formula; case; theory; remark; initial-state In 1s binding-energy shift (relative to its element's mean in the defect-free film) [eV]; initial-state In 1s binding-energy shift (relative to the same atom without the defect) [eV]
low-density non-crystalline InGaZnO4 (mass density 4.75 g/cm³); "In atom (bonded to 5 O; 3.73 Å from the defect) at interstitial H (charge +1; as a hydroxyl; nearest metals Ga at 2.4 Å, In at 2.7 Å, Zn at 2.9 Å, In at 2.9 Å and Zn at 3.2 Å)"; r2SCAN; "not checked against measurements; a learned potential made the glass; without the cell's charged background, about 0.2 eV higher per unit of positive charge; with the core hole its sign may differ"; -0.13; 0.19